First-principles data

When the reaction Ru(tmm)(CO)3* → Ru(tmm)(CO)2* + CO* on Ru(10-15) precovered with 2.4 tmm per nm² (1.69 nm² cell, tmm: trimethylenemethane) is calculated with optB88-vdW//rev-vdW-DF2 (remark: the same calculation in rev-vdW-DF2 missed its lab check on clean surfaces' barriers; the clean surface's value is doubtful), the ETS(covered) − ETS(clean), both relative to the gas phase is 1.49 eV.

When the reaction SiH3CH3* → SiH2CH3* + H* on Si-terminated tetragonal MoSi2(112) precovered with 3.6 (Cp) per nm² (surface cell area 1.65 nm²) is calculated with harmonic transition-state theory on rev-vdW-DF2 (remark: this method missed its lab check on clean surfaces' barriers; the layer rearranges into a higher form than its reference, and a lower one may exist; the search may have missed a lower arrangement of the layer), the lg(k_fwd/s⁻¹) at 200 °C is 0.2, the lg(k_fwd/s⁻¹) at 300 °C is 2.1, the lg(k_fwd/s⁻¹) at 400 °C is 3.5, the common logarithm of the rate constant of the back reaction in s⁻¹ per site, at 300 °C and unit coverages is 3.7 and the decadic logarithm of the reactive sticking coefficient at 300 °C in the absence of blocking by the layer is -10.8.

We ran DFT-HSE06 on the germanium–nitrogen complex (Ge_Si–N_i) in c-silicon (spin-polarized, total moment 1 μB at charge state 0 and 0 μB at charge state -1, not the lowest-energy structure but a metastable one at charge state -1) and found that its ε(−1/0) − Ev is 1.04 eV and its Ec − ε(−1/0) is 0.10 eV.

When the etch step (*Ge)2(*SiH)Ge• + CHF3(g) → (*Ge)2(*SiH)GeF + CHF2(g) (the dangling bond taking F from CHF3) on dimerized Si0.5Ge0.5(100)-(2×1) with all dimer atoms singly capped by hydrogen (1.22 nm² surface cell) is calculated with HSE06-D3(BJ)//r²SCAN+rVV10 with a ωB97M-V cluster correction (remark: not checked against measurements; one random arrangement of the alloy), the adsorption energy ΔE_ads of the unreacted species (more negative = more strongly bound) is -0.17 eV, the ΣE(isolated products) − ΣE(isolated reactants) is 0.72 eV, the reaction energy before product desorption (relative to isolated reactants) is 0.54 eV and the desorption energy of the gas-phase product is 0.18 eV.

When the gas-phase dissociative ionization e⁻ + WCp2H2 → WCpH2⁺ + Cp + 2 e⁻ is calculated with CCSD(T)//ωB97X-D3(BJ) (remark: not checked against measurements; some of this molecule's thresholds have a large triples correction), the Eth (thermochemical, 0 K) is 12.48 eV.

When an ordered monolayer of the thiol C6HF5S (R-SH → RS* + ½ H2, R = pentafluorophenyl) on clean Ag(111) (3.97 × 10¹⁴ molecules/cm², 2 per cell) is calculated with optB88-vdW on rev-vdW-DF2 geometries (remark: not checked against measurements; noisy by about 0.05 eV), the work function Φ of the uncoated substrate is 4.81 eV.

When the ligand transfer F* + AlH(CH3)2 → H* + AlF(CH3)2, which hands H to a top La atom (originally bonded to 9 F) on (0001)-oriented LaF3 surface (1.33 nm² surface cell) is calculated with RPBE//r²SCAN+rVV10 (remark: r2SCAN+rVV10 missed its lab check on barriers; a higher saddle may lie on the way; a lower path may exist; other bonds change too; the barrier may be largely the molecule's release from another site; the saddle may be that of another motion), the intrinsic barrier from the adsorbed state is 0.92 eV, the energy of the transition state relative to the isolated reactants is 0.20 eV, the reverse activation energy from the adsorbed products is 0.50 eV and the overall activation energy with desorption included, taken as the largest climb from any state to a later one is 1.14 eV.

We ran DFT-PBEsol on the band of the O-Zn stretch of Zn bonded to two O (mixed with the In-O stretch of O bonded to Ga, In and Zn; one mode per cell) at the reacting site after the step O-H* + O-ZnEt* → (O)2Zn* + C2H6 (earlier: ZnEt2 binds at O-H and loses Et as C2H6) on amorphous InGaZnO4 surface carrying 6.9 × 10¹⁴ OH/cm² (cell area 1.2 nm²) (remark: one small patch, and a learned potential made the glass; the product may have lower forms) and found that its mean length of the bonds involved in the stretch is 1.812 Å.

We ran ωB97X-D3(BJ) on the transition state of the gas-phase protolysis Ru(CH2CHCH2)2(cod) + HI → Ru(CH2CHCH2)(cod)I + CH3CHCH2 (singlet path, step 2 of 2; cod: 1,5-cyclooctadiene) and found that its magnitude of the imaginary wavenumber is 117 cm^-1 and its Σq_Hirshfeld (atoms of reactant 1) is 0.59 e.

We ran optB88-vdW//rev-vdW-DF2 on the elementary step SiH(CH3)3* → SiH(CH3)2* + CH3* over Mo(110) in the presence of 4.5 preadsorbed N(CH3)2 species per nm² (surface cell area 1.12 nm²) (remark: the same calculation in rev-vdW-DF2 missed its lab check on clean surfaces' barriers; the layer rearranges into a higher form than its reference, and a lower one may exist; the barrier may be too low, as DFT didn't follow the whole path) and found that its Ea from the adsorbed reactant is 2.02 eV and its transition-state energy relative to the gas-phase reactant is 1.53 eV.

We ran RPBE on rescaled r²SCAN geometries on an additional Cl atom in a-Ru72B28 (one cell, highest saddle on the easiest endless route, nearby Ru at 2.16, 2.16, 2.19, 2.67 Å, excluding ZPE) (remark: not checked against measurements; one hop may have a higher saddle; for H in metallic glasses such barriers are mostly above the measured ones; a learned potential made the glass) and found that its permeation activation energy EP per atom with respect to Cl2 gas is 4.72 eV.

We ran r²SCAN on HSE06 geometries on the nitrogen–nitrogen complex (N_O–N_O) in zircon-type hafnium orthosilicate (charge -1, spin 1/2, about C1 symmetry, nucleus: Hf with 2 N at 2.03 to 2.24 Å and 6 O at 2.15 to 2.36 Å, 2.24 Å from the atom with the most spin) (remark: this charge is never the stable one) and found that its spin-up minus spin-down electron count in the atom's Voronoi cell is -0.019 electrons.

We ran RPBE//rev-vdW-DF2 on H2O adsorbed on Ir(211) precovered with 1.6 acac per nm² (1.82 nm² cell, acac: acetylacetonate) (remark: the same calculation in rev-vdW-DF2 missed its lab check on clean surfaces; the layer rearranges into a lower form than its reference; the search may have missed a lower arrangement of the layer; the clean surface's cell may differ in width) and found that its adsorption energy penalty vs. the clean surface (positive = weaker binding) is -0.04 eV.

We ran DD-PBE0 on HSE06 geometries on the germanium–germanium complex (Ge_Al–Ge_Al) in α-aluminum oxide (charge -1, spin 1/2, about C1 symmetry, nucleus: Ge with 6 O at 2.05 to 2.31 Å, part of the defect, 3.43 Å from the atom with the most spin) (remark: this charge is never the stable one; the isotropic part lacks core polarization) and found that its ⁷³Ge isotropic HF parameter a is -4.07 MHz and its uniaxial part (A∥ − A_iso)/2 of the Ge-73 hyperfine tensor is -0.06 MHz.

When a Mo atom (bonded to 1 C at 2.20 Å, 1 Si at 2.58 Å and 8 Mo at 2.58 to 3.19 Å; bonded to the added C; in the electrode's outer plane) at C on O's site (1.4 Å outside the electrode's outer plane) in a stack of metal-insulator-metal stack (amorphous SiO2, Mo(110) electrodes, O excess of 1.8 atoms/nm²) is calculated with LAK ΔSCF on r²SCAN geometries (remark: atoms' shifts narrowly missed their lab check; one small model of the interface; the stack has a lower, rebuilt form), the Mo 3d5/2 core-electron binding energy (CEBE) from the Fermi level, with one-line calibration to experiment is 227.82 eV and the shift in the molybdenum 3d binding energy from its average in the interior of the electrode in the structure without the defect is -0.30 eV.

We ran HSE06 ΔSCF on r²SCAN geometries on Al on Zn's site next to Al on Zn's site in zinc-blende ZnS (F-43m) (charge 0, atom: S with 2 Zn at 2.32 Å and 2 Al at 2.38 to 2.39 Å, 2.4 Å from the defect) (remark: such values missed their lab check, which had only other elements) and found that its S 2p core-level shift relative to the perfect crystal is -0.30 eV.

We ran r²SCAN+rVV10 on one He atom in amorphous As2Se3 network (at the bottleneck of one simulation cell, centered 2.08 Å from the nearest atom of the unperturbed glass, shortest guest–host contact He···Se 2.61 Å) (remark: a learned potential made the glass; a lower path may be missing) and found that its hop length is 4.4 Å, its maximum displacement of any glass atom between the initial and final states of the hop is 0.4 Å, its migration energy Em for that individual jump from its shallower side, computed with coarser settings is 0.22 eV and its energy barrier for that single jump from its lower-energy side at coarser settings is 0.27 eV.

When Sn(NMe2)4 adsorbed on hydroxylated monoclinic HfO2(001), with 7.6 bridging OH per nm² (coverage 0.95 per nm², reacted: SnC8H25N4 (with H from the surface, on Hf and O)) is calculated with r²SCAN+rVV10 (remark: not checked against measurements; other products may be lower), the adsorption energy of the reacted state relative to the gas-phase molecule (negative if exothermic) is -2.54 eV.

We ran HSE06 ΔSCF on an O atom (bonded to 3 Zr at 2.04 to 2.23 Å; 2.0 Å from the defect's centre; 1.0 Å into the amorphous ZrO2 from the interface) at an O vacancy (charge +2; 1.8 Å into the amorphous ZrO2 from the interface) in a stack of amorphous ZrO2 on amorphous Al2O3 (remark: atoms' shifts narrowly missed their lab check; one small model of the interface; includes a wider rearrangement of the stack) and found that its O 1s binding energy shift relative to the average inside the defect-free amorphous ZrO2 is 0.72 eV.

We ran r²SCAN on HSE06 geometries on the aluminum–silicon complex (Al_Hf–Si_Hf) in HZO (Pc) (polar orthorhombic phase, Hf and Zr in alternate (001) planes, charge 0, spin 1/2, about C1 symmetry, nucleus: O with 1 Hf at 2.05 Å, 1 Al at 2.08 Å, 1 Zr at 2.17 Å and 1 O at 2.19 Å, 2.19 Å from the atom with the most spin) (remark: a lower, rearranged state exists) and found that its nuclear quadrupole coupling constant of ¹⁷O is -3.51 MHz and its spin-up minus spin-down electron count in the atom's Voronoi cell is 0.290 electrons.

When the reaction TiF4(g) + 4 SiCl4(g) + 8 H2(g) → TiSi2(s) + 2 SiF2(g) + 16 HCl(g) is calculated with RPBE//rev-vdW-DF2 (remark: this method missed its lab check, putting depositions too far uphill), the electronic contribution to the reaction energy is 13.35 eV, the reaction free energy at 200 °C with each gas at 1 bar is 9.21 eV, the reaction free energy at 300 °C with each gas at 1 bar is 8.35 eV and the reaction free energy at 400 °C with each gas at 1 bar is 7.51 eV.

We ran ωB97M-V/SMD//B3LYP-D4 on the first intermediate in the aqueous cleavage of the Zn-O bond of Zn(OH)(H2O)2-OGa(OH)2(H2O) (a cluster model of an oxide of In, Ga, Zn or Sn, such as IGZO or ITO) by HF2⁻ (3 further explicit waters, etchant at 1 mol/L, a path on which the metal first binds the new group; at this point: with the bond whole and a new group other than water on the metal) and found that its Zn-O WBO (bond to leaving group) is 0.12 and its Zn–F Wiberg index for the newly created bond is 0.15.

We ran DFT-PBEsol on the band of the Si-O stretch of OH bonded to Si (mixed with the bend of OH bonded to Si; motion of the slab's own bonds; 6 modes per cell) at the reacting site before the step Mo(CO)6 → Mo(CO)5* + CO on OH-terminated α-cristobalite SiO2(101) with 4.9 single Si-OH groups per nm² (cell area 1.6 nm²) (remark: such values missed their lab check in r2SCAN+rVV10) and found that its intensity-weighted harmonic frequency ΣI_iω_i/ΣI_i is 905 cm^-1.

We ran DFT-r2SCAN on Fe-doped layered hexagonal AlN (4.17% of cation sites, layers held flat) (fully relaxed Al46Fe2N48 supercell, one special quasi-random structure) (remark: not checked against measurements) and found that its energy above the wurtzite phase is 223.7 meV per formula unit.